Relaxed structures from a DFT study of the aqueous oxidation of the Si-B bond of SiF3-BH3⁻ (a cluster model of boron-doped silicon) by peracetic acid; 3 further explicit waters

They can include metastable forms and fragments. Learned potentials proposed many of the starting structures.

The reactants' complex (1 B, 2 C, 3 F, 13 H, 6 O and 1 Si atoms, charge -1, singlet), relaxed in B3LYP-D4 in a continuum of water:
26
pbc="F F F"
F -0.064 -3.225 2.928
Si 0.088 -1.909 1.974
F 0.778 -0.859 3.012
F 1.399 -2.35 1.086
B -1.507 -1.331 1.008
O 1.899 1.306 -1.147
O 1.548 1.437 0.233
C 0.373 2.074 0.425
C 0.105 2.261 1.887
O -0.35 2.443 -0.479
O -1.017 1.243 -2.928
O -0.86 -1.436 -2.251
O 1.758 -1.256 -1.543
H -1.849 -2.264 0.282
H -1.217 -0.337 0.356
H -2.374 -1.081 1.842
H 1.848 0.295 -1.279
H 0.946 1.932 2.507
H -0.796 1.684 2.144
H -0.107 3.326 2.064
H -0.666 1.68 -2.122
H -0.36 1.43 -3.616
H -1.235 -1.48 -1.351
H -0.97 -0.49 -2.518
H 1.81 -1.701 -0.679
H 0.817 -1.391 -1.834

The products' complex (1 B, 2 C, 3 F, 13 H, 6 O and 1 Si atoms, charge -1, singlet), relaxed in B3LYP-D4 in a continuum of water:
26
pbc="F F F"
F 1.073 -0.639 -3.534
Si 0.211 -0.252 -2.209
F -0.503 1.221 -2.181
F -1.165 -0.927 -2.884
B -2.383 -1.924 1.671
O 0.096 -1.244 -0.89
O 1.97 -0.061 0.514
C 2.329 0.621 -0.465
C 3.498 1.561 -0.391
O 1.731 0.577 -1.616
O -2.295 -1.245 0.266
O -0.196 0.854 2.149
O -2.194 1.378 0.344
H -1.443 -1.534 2.373
H -3.462 -1.593 2.152
H -2.306 -3.135 1.485
H 0.751 -1.017 -0.18
H 3.984 1.507 0.59
H 3.143 2.587 -0.578
H 4.218 1.314 -1.187
H -1.409 -1.383 -0.177
H -2.381 -0.239 0.305
H -0.624 0.002 2.358
H 0.589 0.598 1.625
H -1.804 1.614 -0.514
H -1.43 1.358 0.974

An intermediate (1 B, 2 C, 3 F, 13 H, 6 O and 1 Si atoms, charge -1, singlet), relaxed in B3LYP-D4 in a continuum of water:
26
pbc="F F F"
F -3.117 1.006 -0.192
Si -2.329 -0.457 -0.264
F -3.825 -1.238 -0.631
F -1.853 -0.66 -1.846
B -1.756 -1.641 1.251
O -0.683 0.501 -0.005
O -0.348 1.471 -1.035
C 0.676 1.094 -1.788
C 0.978 2.089 -2.866
O 1.303 0.051 -1.626
O 1.198 -1.8 0.181
O 0.739 1.416 2.087
O 2.304 -0.744 2.161
H -1.176 -2.598 0.702
H -2.731 -2.102 1.845
H -0.986 -1.1 2.041
H 0.14 1.091 1.361
H 2.047 2.345 -2.82
H 0.365 2.994 -2.773
H 0.785 1.608 -3.837
H 0.269 -2.009 0.48
H 1.126 -1.05 -0.504
H 1.7 -1.388 1.017
H 0.169 1.498 2.867
H 3.22 -0.487 1.974
H 1.784 0.109 2.221

A reactant or product on its own (1 B, 3 F, 3 H, 1 O and 1 Si atoms, charge -1, singlet), relaxed in B3LYP-D4 in a continuum of water:
9
pbc="F F F"
B 0.919 0.405 1.055
O 0.328 0.641 -0.359
Si -0.775 -0.254 -1.02
F -0.38 -1.793 -1.198
F -2.171 -0.29 -0.243
F -1.133 0.256 -2.49
H 0.725 1.419 1.736
H 0.357 -0.571 1.576
H 2.131 0.186 0.942
